- calcium copper oxide (CaCu$_{3}$O$_{4}$) in Pm$\bar{3}$n, cubic: r2SCAN+U formation enthalpy -1.45 eV/atom
- Cu2FeSc2O6 in P2/m: r2SCAN+U modulus of rigidity 47 GPa, elastic modulus 128 GPa
- PbBiFeMoO6F in Cc: r2SCAN+rVV10 net magnetic moment μ 0.00 Bohr magnetons per atom
- magnesium scandium nitride (Mg$_{3}$ScN$_{3}$) in P1, triclinic: r2SCAN cell volume per atom 12.0 Å³ per atom
- CuAl2-type Mo$_{2}$B: r2SCAN modulus of rigidity 157.1 GPa, elastic modulus 402 GPa
- yttrium zirconium oxide (Y$_{4}$Zr$_{3}$O$_{12}$) in P$\bar{1}$, triclinic: diffusion Monte Carlo on cohesion (with LDA's fixed nodes) cohesive energy E$_{coh}$ from diffusion quantum Monte Carlo 7.51 eV/atom
- Sc2ZrO5 in P1, no spin: r2SCAN+rVV10 calculated density 4.55 g/cm3, atomization energy per atom 7.36 eV/atom
- MnTi2N2 in P4/nmm: r2SCAN modulus of rigidity 145 GPa, elastic modulus 352 GPa
- mercury cadmium telluride (Hg$_{3}$Cd$_{2}$Te$_{5}$) in P3$_{2}$21, trigonal: r2SCAN net magnetic moment μ 0.00 Bohr magnetons per atom
- CaBe5P4 in R3m, (10-11) surface: r2SCAN (remark: may be polar) γ$_{surf}$ 0.58 J/m^2
- HfGe4Bi5 in P4/mmm: r2SCAN+rVV10 cell volume per atom 27.4 Å³ per atom
- Li$_{2}$AgBi intermetallic in Pnma, orthorhombic, (301) facet: r2SCAN+D4 electron work function 3.25 eV